Task: estimate the HSE06 result for a Pd<sub>Al</sub> center in wurtzite AlN (P6<sub>3</sub>mc) (charge -2, spin 1/2, about Cs symmetry, nucleus: Al with 4 N at 1.82 to 1.91 Å, 3.11 Å from the atom with the most spin, mean of 2 alike) (remark: the isotropic part lacks core polarization).
Answer: principal ²⁷Al hyperfine coupling of smallest magnitude 0.90 MHz, ²⁷Al principal hyperfine constant A<sub>ii</sub> (middle in magnitude) 2.13 MHz and largest-magnitude principal value of the ²⁷Al hyperfine tensor 3.16 MHz